[DFT-r2SCAN] SnSrS2 (space group No. 11): volume = 26.8 Å³ per atom
[DFT-PBEsol] GaCoRhNb (space group No. 216), zinc-on-gallium substitution (ZnGa), 1 of 8 replaced: density of states within about 0.4 eV of the Fermi level = 0.622 states/eV per atom, spin polarisation near the Fermi level = 7.58 %, net spin moment of the cell = 14.49 μB, largest spin moment on one atom = 1.325 μB
[SevenNet-l3i5 (machine-learned potential)] Zn2AgAu2Sr (space group No. 164): shear modulus (Hill average) = 10.45 GPa, Young's modulus (Hill average) = 29.57 GPa, elastic constant C11 = 94.27 GPa, elastic constant C12 = 72.18 GPa, elastic constant C13 = 44.64 GPa, elastic constant C33 = 55.13 GPa
[DFT-HSE06] Sc4AsTe3 (space group Cmmm), Ni substituting for As, 1 in 4: density of states within about 0.4 eV of the Fermi level = 0.370 states/eV per atom
[DFT-HSE06] Hf2ZrNi (space group P4/mmm), (110) surface, 11.2 Å film (remark: doubtful: it includes the strain energy of another functional's geometry): surface energy = 1.65 J/m²
[PET-OMat-S (machine-learned potential)] Ga4RhSc5 (space group No. 123): elastic constant C11 = 98.45 GPa, elastic constant C12 = 77.48 GPa, elastic constant C13 = 85.52 GPa, elastic constant C33 = 72.51 GPa, elastic constant C44 = 63.62 GPa
[DFT-HSE06] CuFeSb2O6 (space group No. 146) (remark: doubtful: a reported test of magnetic order or of stability may not show what is said of it): net magnetic moment = 0.50 μB per atom
[AM05] ordered Mg0.5Hg0.5S (space group No. 33), (010) facet, d_slab = 8.1 Å: electron affinity = 3.86 eV
[GAM] Ni3Co4Fe (space group No. 160), (11-20) facet, d_slab = 3.7 Å (remark: doubtful): density of states within about 0.2 eV of the Fermi level = 1.441 states/eV per atom, spin polarisation near the Fermi level = -82.97 %
[DFT-HSE06] Ta2TiC2 (space group No. 15), (110) facet, d_slab = 13.3 Å: density of states within about 0.2 eV of the Fermi level = 0.325 states/eV per atom
[HISS] scheelite-type scandium orthovanadate, (101) facet, d_slab = 13.2 Å: electron affinity = 3.27 eV
[DFT-PBEsol] Al3RuNb2 (space group No. 194), (10-10) facet, d_slab = 8.9 Å: calculated band gap = 0.00 eV
[DFT-PBEsol] HfSnGe2O8 (space group Imm2): transverse speed of sound in a polycrystal = 3.683 km/s, elastic Debye temperature = 551.5 K
[DFT (LDA)] NiSrGe2 (space group No. 63), (001) facet, d_slab = 6.3 Å (remark: doubtful: it includes the strain energy of another functional's geometry): surface energy = 1.29 J/m²
[DFT-PBEsol] SnPbSe2 (space group No. 2), neutral lead on the tin site (PbSn) (site 1 of 2), periodic cell with 24 atoms: mean outward shift of the defect site's first shell of neighbours = 0.048 Å, largest shift of a host atom = 0.052 Å
[DFT-PBEsol] YSi3 (space group I4/mmm), Lu substituting for Y (17-fold site), 1 in 8: density of states within about 0.4 eV of the Fermi level = 0.371 states/eV per atom
[r²SCAN+SOC] BiPd4Pt4 (space group No. 139), neutral hydrogen in an interstitial position (H_i), 27-atom supercell, referenced to the pure elements (remark: doubtful: it includes the strain energy of another functional's geometry): formation energy = 0.29 eV
[DFT-r2SCAN] Al4Ir2Mn, (0001)-oriented film, approximately 13 Å thick, indexed in the unit cell of the ordered structure: density of states within about 0.2 eV of the Fermi level = 0.382 states/eV per atom, spin polarisation near the Fermi level = -45.82 %, largest spin moment on one atom = 3.493 μB
[optPBE-vdW] Sn4GeSSe9 (space group Cm) (remark: doubtful: it includes the strain energy of another functional's geometry): formation energy = -0.28 eV per atom
[v2-sregTM] RhIn6 (space group P4/mmm), neutral In vacancy (site 1 of 3), 28-atom cell: density of states within about 0.4 eV of the Fermi level = 0.485 states/eV per atom
[DFT (LDA)] CuAgYCa (space group No. 216), neutral silver on the calcium site (AgCa), 32-atom supercell, referenced to the pure elements (remark: doubtful: it includes the strain energy of another functional's geometry): formation energy = 1.20 eV
[DFT-r2SCAN] NiCoFe (space group No. 123), (110) facet, d_slab = 5.2 Å: surface energy = 2.43 J/m²
[LDA+U] PtNi2F8 (space group No. 12) (remark: not the ground state): largest spin moment on one atom = 1.779 μB
[DD-RSH-CAM] Y3ScO6 (space group Cmc21), neutral Sc-on-Y antisite (6-fold site), 40-atom cell: calculated widest gap near the Fermi level = 6.927 eV, calculated gap between filled and empty levels = 6.927 eV
[DFT-r2SCAN] ordered Si0.5Sn0.5 (space group No. 199), (110) facet, 10.1 Å slab, dangling bonds saturated with H: distance between the film's outermost nuclei other than H = 9.843 Å, shortest distance between two atoms other than H = 2.471 Å
[BEEF-vdW] WHfTe2S2 (space group Cm): volume = 25.0 Å³ per atom
[r²SCAN+rVV10] ordered W1.5Mo0.5Cr (space group No. 123): density of states within about 0.2 eV of the Fermi level = 0.494 states/eV per atom
[MS1] SnPbSSe (space group No. 160), (11-20) facet, d_slab = 10.5 Å (remark: doubtful: it includes the strain energy of another functional's geometry): surface energy = 0.31 J/m²
[HSE03] gadolinium tritelluride (GdTe3) (space group No. 63), nanosheet, 2-layer: largest spin moment on one atom = 7.098 μB
[DFT-PBEsol] CdAlMo8Ge2C4 (space group No. 44): bulk modulus = 212 GPa
[DFT-HSE06] Rb2Se5 (space group No. 12): calculated smallest direct gap = 1.855 eV, hole mass (harmonic mean over directions) = 0.571 m_e
[DFT-PBEsol] Au4Hf (space group No. 69) (remark: doubtful: it relaxed to a cell whose proportions differ from the given one's by over 8%): density of states within about 0.4 eV of the Fermi level = 0.400 states/eV per atom